crystal & symmetry & case & functional & remark & surface energy [J m-2] \\
\hline
TaCs3Sb8 & C2, no. 5 & (021)-oriented surface & r2SCAN+rVV10 & perhaps lowered by a distortion & 0.20 \\
InMg23Sr6 & Fm-3m, no. 225 & (210)-oriented surface & DFT-r2SCAN & perhaps lowered by a distortion & 0.66 \\
CrTl2LiF6 & R-3m, no. 166 & (11-20)-oriented surface & DFT-r2SCAN & - & 0.32 \\
AgSrAs & P63/mmc, no. 194 & (10-12)-oriented surface & r2SCAN+rVV10 & - & 0.91 \\
PtNi4 & I4/m, no. 87 & (101)-oriented surface & DFT-r2SCAN & - & 2.30 \\
ZnPdO3 & C2/m & (10-3) surface & r2SCAN+rVV10 & may be polar & 0.80 \\
Pt5BeSi2 & P4/nmm & (102) surface & DFT-r2SCAN & - & 1.49 \\
Sn3Ru12MgSc8 & I4/mmm, no. 139 & (101)-oriented surface & DFT-r2SCAN & - & 2.05 \\
Nb6InSb & Pm-3 & (111) surface & DFT-PBEsol & - & 2.19 \\
K3TeSeSCl & Pm, no. 6 & (010)-oriented surface & r2SCAN+rVV10 & - & 0.32 \\
Cu3Ni & Pm-3m, no. 221 & (221)-oriented surface, NM calculation & DFT-r2SCAN & - & 1.96 \\
V6Cd3HgAg2Sr4O24 & C2/c, no. 15 & (10-1)-oriented surface & DFT-r2SCAN & may be polar & 0.88 \\
YOsSi3 & I4mm & (112) surface & DFT-PBEsol & - & 1.63 \\
Ba3Sn2O5S2 & P4/mmm & (100) surface & r2SCAN+rVV10 & - & 1.04 \\
Se9Te3 & R3, no. 146 & (11-23)-oriented surface & r2SCAN+rVV10 & - & 0.22 \\
B4P4H16F4 & P1, no. 1 & (101)-oriented surface & r2SCAN+rVV10 & - & 0.18 \\
SnNi & P63/mmc, no. 194 & (21-30)-oriented surface, NM calculation & DFT-r2SCAN & - & 1.35 \\
Pt4BeS5 & I-4m2, no. 119 & (001)-oriented surface & DFT-r2SCAN & - & 0.91 \\
Sc2Y2Te2Se3S2 & P-1, no. 2 & (012)-oriented surface & DFT-r2SCAN & - & 0.38 \\
Ta5C4S2 & R-3m, no. 166 & (0001)-oriented surface & r2SCAN+D4 & - & 0.16 \\
Ga2V5C3 & R-3m, no. 166 & (01-18)-oriented surface & DFT-r2SCAN & - & 2.31 \\
ZrF4·3H2O & P-1, no. 2 & (111)-oriented surface & r2SCAN+rVV10 & - & 0.38 \\
Ni6Si2B & P-62m, no. 189 & (21-31)-oriented surface, NM calculation & DFT-PBEsol & - & 2.44 \\
Rh2PdIn3Ge4 & I4/mmm & (111) surface & DFT-r2SCAN & - & 0.86 \\
CrB2 (chromium diboride) & P63/mmc, no. 194 & (10-13)-oriented surface, NM calculation & DFT-r2SCAN & - & 3.33 \\
NaIO3 (sodium iodate) & Pnma, no. 62 & (001)-oriented surface & DFT-r2SCAN & - & 0.34 \\
BiDy3Cs4Se2S6 & R-3m, no. 166 & (0001)-oriented surface & DFT-r2SCAN & - & 0.40 \\
InCs2SbCl6 & Fm-3m, no. 225 & (100)-oriented surface & r2SCAN+rVV10 & - & 0.17 \\
Hf2Mo3Si & P63/mmc & (10-12) surface & DFT-r2SCAN & - & 2.61 \\
Na7Au9S8 & C2 & (11-1) surface & DFT-PBEsol & - & 0.29 \\
OsRuRe & P21/m, no. 11 & (012)-oriented surface & DFT-r2SCAN & - & 3.57 \\
AlNbNi2 & Fm-3m, no. 225 & (331)-oriented surface, NM calculation & DFT-r2SCAN & - & 2.23 \\